First-principles data

non-crystalline Ga-Zn oxide of metal composition Ga:Zn = 5:1, Ga atom (neighbours O at 1.81, 1.83, 1.85 and 1.86 Å; nearest metal Zn at 2.83 Å; 2.97 Å from the defect) at interstitial H (charge 0; as H on metal; nearest metals Zn at 1.9 Å, Ga at 2.2 Å, Ga at 2.8 Å, Ga at 2.9 Å and Ga at 3.0 Å)
functional: HSE06 on r2SCAN geometries
remark: a learned potential made the glass; this form is never the stable one in HSE06
net s spin on the atom (in its PAW sphere): -0.001 electrons
net p spin on the atom (in its PAW sphere): -0.001 electrons
net d spin on the atom (in its PAW sphere): 0.000 electrons

amorphous In-Ga oxide (In:Ga = 1:5), Ga atom (neighbours O at 1.81, 1.86, 1.88 and 1.89 Å; nearest metal Ga at 3.04 Å; 4.7 Å from the defect) at an O vacancy (charge +1; the missing O was bonded to 3 Ga; nearest metals Ga at 1.5 Å, Ga at 2.4 Å, Ga at 2.7 Å, Ga at 2.8 Å and Ga at 3.1 Å)
functional: DFT-r2SCAN
remark: a learned potential made the glass; it may ionize in a larger cell; this form is never the stable one in HSE06
net s spin on the atom (in its PAW sphere): 0.011 electrons
net p spin on the atom (in its PAW sphere): 0.006 electrons
net d spin on the atom (in its PAW sphere): 0.000 electrons

amorphous InGaZnO4, In atom (neighbours O at 2.16, 2.18, 2.18, 2.24, 2.24 and 2.26 Å; nearest metal Ga at 2.97 Å; 2.87 Å from the defect) at interstitial H (charge 0; as H on metal; nearest metals Zn at 1.8 Å, Zn at 2.4 Å, Ga at 2.4 Å, In at 2.5 Å and In at 2.9 Å)
functional: HSE06 on r2SCAN geometries
remark: a learned potential made the glass; this form is never the stable one in HSE06
net s spin on the atom (in its PAW sphere): -0.002 electrons
net p spin on the atom (in its PAW sphere): -0.002 electrons
net d spin on the atom (in its PAW sphere): -0.001 electrons

non-crystalline Ga-Zn oxide of metal composition Ga:Zn = 1:2, Zn atom (neighbours O at 1.91, 1.91, 1.99 and 2.13 Å; H at 1.87 Å; nearest metal Zn at 2.98 Å; 1.87 Å from the defect) at interstitial H (charge 0; as H on metal; nearest metals Zn at 1.7 Å, Zn at 1.8 Å, Zn at 1.9 Å, Zn at 2.8 Å and Zn at 3.5 Å)
functional: LAK on r2SCAN geometries
remark: a learned potential made the glass; the structure isn't a minimum in HSE06; this form is never the stable one in HSE06
net s spin on the atom (in its PAW sphere): -0.005 electrons
net p spin on the atom (in its PAW sphere): -0.007 electrons
net d spin on the atom (in its PAW sphere): 0.054 electrons

non-crystalline In-Zn oxide of metal composition In:Zn = 1:5, O atom (neighbours Zn at 1.88 Å (which has 3 O), Zn at 1.95 Å (4 O), Zn at 1.97 Å (4 O); 2.62 Å from the defect) at interstitial H (charge 0; as H on metal; nearest metals Zn at 1.7 Å, Zn at 1.7 Å, Zn at 2.4 Å, Zn at 2.5 Å and Zn at 2.9 Å)
functional: HSE06 on r2SCAN geometries
remark: a learned potential made the glass; the structure isn't a minimum in HSE06; this form is never the stable one in HSE06
net s spin on the atom (in its PAW sphere): 0.002 electrons
net p spin on the atom (in its PAW sphere): 0.078 electrons

Ga2O3 in the amorphous phase, O atom (neighbours Ga at 1.89 Å (which has 4 O), Ga at 1.89 Å (4 O), Ga at 1.90 Å (3 O); 5.6 Å from the defect) at an O vacancy holding one H (charge 0; as H on metal; the missing O was bonded to 3 Ga; nearest metals Ga at 1.7 Å, Ga at 1.8 Å, Ga at 2.4 Å, Ga at 3.0 Å and Ga at 3.2 Å)
functional: DFT-r2SCAN
remark: a learned potential made the glass; this form is never the stable one in HSE06
net s spin on the atom (in its PAW sphere): 0.012 electrons
net p spin on the atom (in its PAW sphere): 0.111 electrons

non-crystalline In-Zn oxide of metal composition In:Zn = 1:1, H atom (neighbours Zn at 1.71 Å (which has 3 O), Zn at 1.77 Å (4 O); nearest O at 2.44 and 2.63 Å) with the most spin in its sphere at an O vacancy holding two H (charge +1; as two H on metals; the missing O was bonded to 2 In and 1 Zn; nearest metals Zn at 1.8 Å, In at 2.1 Å, In at 2.2 Å, In at 3.2 Å and In at 3.4 Å)
functional: DFT-r2SCAN
remark: a learned potential made the glass; the structure isn't a minimum in HSE06; this form is never the stable one in HSE06
net s spin on the atom (in its PAW sphere): 0.136 electrons

non-crystalline Ga-Zn oxide of metal composition Ga:Zn = 2:1, Zn atom (neighbours O at 1.89, 1.92, 2.13 and 2.14 Å; H at 1.93 Å; nearest metal Ga at 2.88 Å; 1.93 Å from the defect) at interstitial H (charge 0; as H on metal; nearest metals Zn at 1.8 Å, Zn at 1.9 Å, Zn at 2.8 Å, Zn at 3.1 Å and Ga at 3.3 Å)
functional: DFT-r2SCAN
remark: a learned potential made the glass; this form is never the stable one in HSE06
net s spin on the atom (in its PAW sphere): -0.009 electrons
net p spin on the atom (in its PAW sphere): -0.001 electrons
net d spin on the atom (in its PAW sphere): 0.034 electrons

a-InGaZnO (In:Ga:Zn = 1:3:6), O atom (neighbours Ga at 1.86 Å (which has 4 O), Ga at 1.87 Å (3 O), Zn at 2.10 Å (5 O); 3.18 Å from the defect) at an O vacancy (charge +1; the missing O was bonded to 2 Ga and 1 Zn; nearest metals Ga at 1.7 Å, Zn at 2.6 Å, Zn at 3.1 Å, Ga at 3.2 Å and Zn at 3.5 Å)
functional: LAK on r2SCAN geometries
remark: a learned potential made the glass; this form is never the stable one in HSE06
net s spin on the atom (in its PAW sphere): 0.008 electrons
net p spin on the atom (in its PAW sphere): 0.047 electrons

non-crystalline In-Zn oxide of metal composition In:Zn = 1:3, In atom (neighbours O at 2.08, 2.08, 2.09 and 2.09 Å; nearest metal Zn at 3.08 Å; 4.33 Å from the defect) at an O vacancy (charge +1; the missing O was bonded to 1 In and 3 Zn; nearest metals In at 1.9 Å, Zn at 2.0 Å, Zn at 2.1 Å, Zn at 2.3 Å and Zn at 3.4 Å)
functional: HSE06 on r2SCAN geometries
remark: a learned potential made the glass; it may ionize in a larger cell; this form is never the stable one in HSE06
net s spin on the atom (in its PAW sphere): 0.004 electrons
net p spin on the atom (in its PAW sphere): 0.001 electrons
net d spin on the atom (in its PAW sphere): 0.000 electrons

amorphous In-Ga-Zn oxide (In:Ga:Zn = 1:2:1), In atom (neighbours O at 2.09, 2.15, 2.55 and 2.64 Å; nearest metal In at 3.14 Å; 2.6 Å from the defect) with the most spin in its sphere at an O vacancy holding one H (charge 0; as H on metal; the missing O was bonded to 1 In and 2 Zn; nearest metals Zn at 1.8 Å, Zn at 1.8 Å, In at 2.6 Å, Ga at 3.3 Å and Ga at 3.7 Å)
functional: HSE06 on r2SCAN geometries
remark: a learned potential made the glass; this form is never the stable one in HSE06
net s spin on the atom (in its PAW sphere): 0.287 electrons
net p spin on the atom (in its PAW sphere): 0.067 electrons
net d spin on the atom (in its PAW sphere): 0.002 electrons

a-InGaZnO (In:Ga:Zn = 1:1:2), In atom (neighbours O at 2.09, 2.14, 2.14, 2.14, 2.27 and 2.59 Å; nearest metal In at 3.03 Å; 3.8 Å from the defect) at an O vacancy (charge +1; the missing O was bonded to 1 In, 1 Ga and 2 Zn; nearest metals Zn at 1.8 Å, Zn at 2.1 Å, In at 2.1 Å, Ga at 2.4 Å and Zn at 3.5 Å)
functional: LAK on r2SCAN geometries
remark: a learned potential made the glass; it may ionize in a larger cell; this form is never the stable one in HSE06
net s spin on the atom (in its PAW sphere): 0.003 electrons
net p spin on the atom (in its PAW sphere): 0.000 electrons
net d spin on the atom (in its PAW sphere): 0.000 electrons

amorphous In-Ga-Zn oxide (In:Ga:Zn = 1:4:1), O atom (neighbours Ga at 1.87 Å (which has 4 O), Ga at 1.87 Å (4 O), Ga at 2.00 Å (4 O); 4.96 Å from the defect) at an O vacancy holding one H (charge 0; as H on metal; the missing O was bonded to 1 In, 2 Ga and 1 Zn; nearest metals Ga at 1.8 Å, Zn at 2.1 Å, In at 2.3 Å, Ga at 2.5 Å and Ga at 3.5 Å)
functional: LAK on r2SCAN geometries
remark: a learned potential made the glass; it may ionize in a larger cell; this form is never the stable one in HSE06
net s spin on the atom (in its PAW sphere): 0.014 electrons
net p spin on the atom (in its PAW sphere): 0.037 electrons

a-InGaZnO (In:Ga:Zn = 3:1:1), In atom (neighbours O at 2.08, 2.14, 2.21, 2.23, 2.26 and 2.35 Å; nearest metal Zn at 3.11 Å; 5.01 Å from the defect) at an O vacancy holding one H (charge 0; as H on metal; the missing O was bonded to 4 In; nearest metals In at 2.1 Å, In at 2.1 Å, In at 2.6 Å, In at 2.6 Å and In at 2.9 Å)
functional: DFT-r2SCAN
remark: a learned potential made the glass; it may ionize in a larger cell; this form is never the stable one in HSE06
net s spin on the atom (in its PAW sphere): 0.005 electrons
net p spin on the atom (in its PAW sphere): 0.002 electrons
net d spin on the atom (in its PAW sphere): 0.000 electrons

a-InGaZnO (In:Ga:Zn = 5:1:6), H atom (neighbours Ga at 1.65 Å (which has 3 O), In at 1.88 Å (4 O); nearest O at 2.72 and 2.77 Å) at an O vacancy holding two H (charge +1; as two H on metals; the missing O was bonded to 2 In and 1 Ga; nearest metals Ga at 1.7 Å, In at 2.1 Å, Zn at 3.1 Å, In at 3.3 Å and Zn at 3.3 Å)
functional: LAK on r2SCAN geometries
remark: a learned potential made the glass; the structure isn't a minimum in HSE06; this form is never the stable one in HSE06
net s spin on the atom (in its PAW sphere): 0.000 electrons

a-InGaZnO (In:Ga:Zn = 2:3:1), Ga atom (neighbours O at 1.82, 1.86, 1.86 and 1.86 Å; nearest metal In at 3.04 Å; 4.83 Å from the defect) at an O vacancy (charge +1; the missing O was bonded to 1 In, 2 Ga and 1 Zn; nearest metals Ga at 1.8 Å, Ga at 2.3 Å, In at 2.3 Å, Zn at 2.8 Å and Ga at 3.4 Å)
functional: LAK on r2SCAN geometries
remark: a learned potential made the glass; this form is never the stable one in HSE06
net s spin on the atom (in its PAW sphere): 0.002 electrons
net p spin on the atom (in its PAW sphere): 0.003 electrons
net d spin on the atom (in its PAW sphere): 0.001 electrons

a-InGaZnO (In:Ga:Zn = 4:1:1), In atom (neighbours O at 2.04, 2.08, 2.15, 2.17 and 2.19 Å; nearest metal Ga at 2.99 Å; 4.38 Å from the defect) at an O vacancy holding one H (charge 0; as H on metal; the missing O was bonded to 2 In, 1 Ga and 1 Zn; nearest metals Zn at 1.9 Å, In at 1.9 Å, Zn at 2.7 Å, In at 2.7 Å and In at 3.5 Å)
functional: LAK on r2SCAN geometries
remark: a learned potential made the glass; it may ionize in a larger cell; this form is never the stable one in HSE06
net s spin on the atom (in its PAW sphere): 0.002 electrons
net p spin on the atom (in its PAW sphere): 0.001 electrons
net d spin on the atom (in its PAW sphere): 0.000 electrons

a-InGaZnO (In:Ga:Zn = 2:1:2), Ga atom (neighbours O at 1.85, 1.86, 1.89 and 1.89 Å; nearest metal In at 3.02 Å; 2.02 Å from the defect) at an O vacancy (charge +1; the missing O was bonded to 1 In and 2 Ga; nearest metals Ga at 1.6 Å, Ga at 2.0 Å, In at 2.5 Å, Zn at 3.4 Å and Zn at 3.5 Å)
functional: HSE06 on r2SCAN geometries
remark: a learned potential made the glass; the structure isn't a minimum in HSE06; it may ionize in a larger cell; this form is never the stable one in HSE06
net s spin on the atom (in its PAW sphere): 0.000 electrons
net p spin on the atom (in its PAW sphere): 0.001 electrons
net d spin on the atom (in its PAW sphere): 0.005 electrons

a-InGaZnO (In:Ga:Zn = 3:1:2), In atom (neighbours O at 2.04, 2.09, 2.11, 2.15 and 2.32 Å; nearest metal Zn at 3.16 Å; 5.11 Å from the defect) at an O vacancy (charge +1; the missing O was bonded to 3 In and 1 Zn; nearest metals Zn at 1.7 Å, In at 2.1 Å, In at 2.4 Å, In at 2.7 Å and In at 3.4 Å)
functional: HSE06 on r2SCAN geometries
remark: a learned potential made the glass; it may ionize in a larger cell; this form is never the stable one in HSE06
net s spin on the atom (in its PAW sphere): 0.003 electrons
net p spin on the atom (in its PAW sphere): 0.001 electrons
net d spin on the atom (in its PAW sphere): 0.000 electrons

non-crystalline Ga-Zn oxide of metal composition Ga:Zn = 1:1, O atom (neighbours Ga at 1.90 Å (which has 4 O), Zn at 1.95 Å (3 O), Zn at 2.03 Å (4 O), Zn at 2.14 Å (4 O); 3.86 Å from the defect) at an O vacancy holding one H (charge 0; as H on metal; the missing O was bonded to 2 Ga and 1 Zn; nearest metals Ga at 1.6 Å, Ga at 1.9 Å, Zn at 2.5 Å, Zn at 3.0 Å and Zn at 3.3 Å)
functional: HSE06 on r2SCAN geometries
remark: a learned potential made the glass; this form is never the stable one in HSE06
net s spin on the atom (in its PAW sphere): 0.003 electrons
net p spin on the atom (in its PAW sphere): 0.040 electrons

amorphous In-Ga-Zn oxide (In:Ga:Zn = 5:1:3), O atom (neighbours Zn at 1.96 Å (which has 4 O), In at 2.09 Å (6 O), In at 2.17 Å (3 O), In at 2.55 Å (6 O); 4.23 Å from the defect) at an O vacancy holding one H (charge 0; as H on metal; the missing O was bonded to 2 In, 1 Ga and 1 Zn; nearest metals Ga at 2.0 Å, In at 2.1 Å, In at 2.2 Å, Zn at 2.4 Å and In at 3.4 Å)
functional: DFT-r2SCAN
remark: a learned potential made the glass; this form is never the stable one in HSE06
net s spin on the atom (in its PAW sphere): 0.003 electrons
net p spin on the atom (in its PAW sphere): 0.052 electrons

a-InGaZnO (In:Ga:Zn = 1:1:4), Zn atom (neighbours O at 1.97, 1.99, 2.00 and 2.02 Å; nearest metal Zn at 2.80 Å; 4.6 Å from the defect) at an O vacancy (charge +1; the missing O was bonded to 1 Ga and 2 Zn; nearest metals Ga at 1.7 Å, Zn at 1.9 Å, Zn at 2.8 Å, Ga at 3.3 Å and Zn at 3.4 Å)
functional: HSE06 on r2SCAN geometries
remark: a learned potential made the glass; this form is never the stable one in HSE06
net s spin on the atom (in its PAW sphere): 0.001 electrons
net p spin on the atom (in its PAW sphere): 0.001 electrons
net d spin on the atom (in its PAW sphere): 0.000 electrons

a-InGaZnO (In:Ga:Zn = 2:1:3), O atom (neighbours Ga at 1.86 Å (which has 3 O), Ga at 1.88 Å (4 O), In at 2.13 Å (5 O), In at 2.49 Å (5 O); 3.24 Å from the defect) at an O vacancy holding one H (charge 0; as H on metal; the missing O was bonded to 1 In and 3 Zn; nearest metals Zn at 1.9 Å, Zn at 2.2 Å, In at 2.2 Å, Zn at 2.4 Å and Zn at 3.2 Å)
functional: DFT-r2SCAN
remark: a learned potential made the glass; it may ionize in a larger cell; this form is never the stable one in HSE06
net s spin on the atom (in its PAW sphere): 0.008 electrons
net p spin on the atom (in its PAW sphere): 0.041 electrons

amorphous In-Zn oxide (In:Zn = 2:1), H atom (neighbours Zn at 1.75 Å (which has 4 O), In at 2.12 Å (5 O); nearest O at 2.40 and 2.56 Å) with the most spin in its sphere at interstitial H (charge 0; as H on metal; nearest metals Zn at 1.7 Å, In at 2.1 Å, Zn at 3.0 Å, Zn at 3.3 Å and In at 3.4 Å)
functional: DFT-r2SCAN
remark: a learned potential made the glass; the structure isn't a minimum in HSE06; this form is never the stable one in HSE06
net s spin on the atom (in its PAW sphere): 0.197 electrons

non-crystalline In-Zn oxide of metal composition In:Zn = 1:2, O atom (neighbours Zn at 1.90 Å (which has 4 O), In at 2.06 Å (5 O), In at 2.10 Å (5 O); H at 2.24 Å; 2.24 Å from the defect) at interstitial H (charge 0; as H on metal; nearest metals Zn at 2.2 Å, In at 2.5 Å, In at 2.6 Å, In at 2.9 Å and Zn at 3.0 Å)
functional: DFT-r2SCAN
remark: a learned potential made the glass; the structure isn't a minimum in HSE06; this form is never the stable one in HSE06
net s spin on the atom (in its PAW sphere): 0.007 electrons
net p spin on the atom (in its PAW sphere): 0.072 electrons